## amorphous InGaZnO<sub>4</sub> slab bearing 6.9 OH per square nanometer of surface, band of the Ga-O stretch of O bonded to Ga, In and Sn (mixed with the Sn-O stretch of O bonded to Ga, In and Sn; one mode per cell) at the reacting site before the step O-SnMe3* + H2O → O-SnMe2(OH)* + CH4 (earlier: SnMe4 binds at O-H and loses Me as CH4), 1.2 nm² cell
r²SCAN+rVV10 results
remark: one small patch, and a learned potential made the glass
average interatomic distance in the bonds that stretch: 1.854 Å
interatomic force constant along the bond axis, from the Cartesian Hessian: 12.3 eV/Å²
contribution of the assigned motion to the band: 42 %

## the reaction SiH3N(CH3)2* → N(CH3)2* + SiH3* on Ni-terminated δ-Ni2Si(100) (axes b < a < c) precovered with 13.4 Si per nm², 1.05 nm² cell
r²SCAN+rVV10//rev-vdW-DF2 results
remark: the same calculation in rev-vdW-DF2 missed its lab check on clean surfaces' barriers; the surface itself rearranges; it binds differently on the clean surface
E<sub>TS</sub>(covered) − E<sub>TS</sub>(clean), both relative to the gas phase: 0.87 eV

## Ir(111) with a quarter monolayer of O adsorbed at fcc hollows in a (2×2) pattern, Br atom (bonded to Si, and to Ir of the surface; one of 3 alike) of intact adsorbed SiBr4, coverage 0.98 per nm²
r²SCAN ΔSCF on r²SCAN+rVV10 geometries results
remark: its lab check passed, but had no case like this; at best metastable, as a reacted form is lower
Br 3d5/2 core-level binding energy relative to E<sub>F</sub> (calibrated against one experimental peak): 68.62 eV

## zinc-blende ZnSe (F-43m, cubic), (In<sub>Zn</sub>–N<sub>Se</sub>) defect complex, charge 0, C3v symmetry
RPBE at r²SCAN's lattice results
⟨d(N–Zn)⟩ (defect N, 3 neighbors, 64-site cell, 1 k-point): 2.003 Å

## homogeneous gas-phase protolytic reaction between Ni(CH<sub>2</sub>CHCH<sub>2</sub>)<sub>2</sub> and HI producing Ni(CH<sub>2</sub>CHCH<sub>2</sub>)I and CH<sub>3</sub>CHCH<sub>2</sub>
ωB97M-V//ωB97X-D3(BJ) results
remark: this method missed its lab check on transition metals' reaction enthalpies
molar reaction enthalpy Δ<sub>r</sub>H at T = 298 K: -44.2 kJ mol⁻¹
ΔG<sub>rxn</sub> (100 °C, 1 bar): -65.9 kJ mol⁻¹
ΔG<sub>rxn</sub> (200 °C, 1 bar): -71.0 kJ mol⁻¹
ΔG<sub>rxn</sub> (300 °C, 1 bar): -75.8 kJ mol⁻¹
ΔG<sub>rxn</sub> (400 °C, 1 bar): -80.4 kJ mol⁻¹

## diamond cubic Si (Fd-3m), Bi on Si's site next to a vacancy of Si, charge 0, spin 1/2, about Cs symmetry, nucleus: Si with 4 Si at 2.36 Å, 3.84 Å from the atom with the most spin, mean of 2 alike
HSE06 hybrid DFT results
remark: the ground state is unsure; may be spin-contaminated; the isotropic part lacks core polarization
Fermi-contact hyperfine coupling a for silicon-29: -24.7 MHz
²⁹Si anisotropic HFCC A<sub>aniso</sub> (A∥ = A<sub>iso</sub> + 2A_aniso): -4.35 MHz

## O vacancy plus H close to the interface between monoclinic-phase HfO<sub>2</sub>(001) and amorphous SiO<sub>2</sub>, 1.5 Å into the monoclinic HfO2 from interface 1
TASK results
remark: one site in one model; a metastable level in HSE06; the same calculation in HSE06 missed its lab check
E<sub>t</sub> − E<sub>V</sub> (+1/0, m-HfO<sub>2</sub>): 4.18 eV

## hydroxylated m-ZrO<sub>2</sub>(-111) at a bridging OH coverage of 4.5 nm⁻², C atom (bonded to 3 H and C; one of 4 alike) of intact adsorbed Si(OEt)4, coverage 0.75 per nm²
r²SCAN+rVV10 results
remark: a bond of the surface opens
interatomic distance between bonded C and H atoms: 1.09 Å
C–C bond length: 1.51 Å
Δz above the uppermost heavy atom of the adsorbate-free surface: 2.7 Å